Simulation summary

CaMg3Si2 (space group Pn-3m) / r2SCAN / average electron effective mass 0.21 mₑ
Hf2ZrTi3N6 (space group C2/m), ε = +1.6% along [100], all other strain components zero / HSE03+SOC / computed E_g 0.00 eV
Al3P2As (space group I-4m2) / MACE-MPA-0 (machine-learned potential) / bulk modulus B 93 GPa
Hf4PbGe (space group I422) / PBEsol / computed E_g 0.00 eV
Heusler MnCo2Si / r2SCAN / a-axis length 5.584 Å / crystal density 7.663 g/cm³ / mean nearest-neighbor separation 2.418 Å / min. Mn–1NN distance 2.418 Å / maximum first-shell bond length around manganese 2.418 Å [lab value: a = 5.654 Å]
CsNaTiO3 (space group Cmcm) / PBEsol / volume per atom 15.6 A^3/atom
ScZnGa5 (space group P4/mmm) / HSE06 / computed E_g 0.00 eV
MgTl2SeSTe2 (space group P1) / HLE17 / average electron effective mass 0.18 mₑ